HfTiRh (I4mm)
functional: DFT-r2SCAN
n(Hf 5d) per atom summed over filled states: 3.1
mean energy of the filled hafnium 5d states measured from the Fermi level: -2.07 eV
n(Ti 3d) per atom summed over filled states: 2.8
mean energy of the filled titanium 3d states measured from the Fermi level: -1.62 eV
n(Rh 4d) per atom summed over filled states: 8.3
mean energy of the filled rhodium 4d states measured from the Fermi level: -3.32 eV

Ca-Mg-Cu compound Ca2MgCu3 (P63/mmc)
functional: DFT-r2SCAN
n(Cu 3d) per atom summed over filled states: 9.8
mean energy of the filled copper 3d states measured from the Fermi level: -2.92 eV

NiPdCuAl (F-43m)
functional: DFT-r2SCAN
n(Al 3p) per atom summed over filled states: 2.4
mean energy of the filled aluminum 3p states measured from the Fermi level: -4.02 eV

Mg-Pt-Ga compound MgPtGa2 (Cmcm)
functional: DFT-r2SCAN
n(Pt 5d) per atom summed over filled states: 9.1
mean energy of the filled platinum 5d states measured from the Fermi level: -4.05 eV
n(Ga 4s) per atom summed over filled states: 1.2
mean energy of the filled gallium 4s states measured from the Fermi level: -6.68 eV
n(Ga 4p) per atom summed over filled states: 2.4
mean energy of the filled gallium 4p states measured from the Fermi level: -3.74 eV

TlPdRhF6 (thallium palladium rhodium fluoride) (P312)
functional: DFT-r2SCAN
n(Rh 4d) per atom summed over filled states: 7.1
normalized first moment of the occupied Rh 4d projected density of states about the VBM: -1.91 eV
n(F 2p) per atom summed over filled states: 5.6
normalized first moment of the occupied F 2p projected density of states about the VBM: -4.53 eV

K4Pb9 (P21/m)
functional: DFT-r2SCAN
n(K 3p) per atom summed over filled states: 6.0
normalized first moment of the occupied K 3p projected density of states about the VBM: -15.81 eV
n(Pb 6s) per atom summed over filled states: 1.7
normalized first moment of the occupied Pb 6s projected density of states about the VBM: -8.34 eV
n(Pb 6p) per atom summed over filled states: 2.5
normalized first moment of the occupied Pb 6p projected density of states about the VBM: -2.18 eV

Na2ScPuTe4 (sodium scandium plutonium telluride) (P2/m)
functional: r2SCAN+rVV10
n(Sc 3d) per atom summed over filled states: 1.6
normalized first moment of the occupied Sc 3d projected density of states about the VBM: -2.31 eV
n(Pu 6d) per atom summed over filled states: 2.2
n(Pu 5f) per atom summed over filled states: 5.4
normalized first moment of the occupied Pu 5f projected density of states about the VBM: -0.82 eV
n(Te 5s) per atom summed over filled states: 1.7

Mg-Rh-Zn compound Mg3Rh4Zn (R-3m)
functional: DFT-r2SCAN
n(Rh 4d) per atom summed over filled states: 8.8
mean energy of the filled rhodium 4d states measured from the Fermi level: -1.78 eV
n(Zn 3d) per atom summed over filled states: 10
mean energy of the filled zinc 3d states measured from the Fermi level: -6.57 eV